Q: What does BLYP give for Sn2CuIn (P4/mmm, tetragonal)?
A: The computed VBM–CBM gap is 0.0 eV.

Q: What does MS-B86bl give for GaScIn2N4 (Cm, monoclinic) (+2% (100) biaxial strain)?
A: The computed VBM–CBM gap is 1.0 eV.

Task: estimate the r2SCAN meta-GGA result for Mg5Ag3 (Cmmm, orthorhombic).
Answer: computed VBM–CBM gap 0.0 eV

Q: What does HSE06 hybrid DFT give for Y4Ru3In (P4/mmm) (on the lattice of Sc4Ru3In)?
A: The computed VBM–CBM gap is 0.0 eV.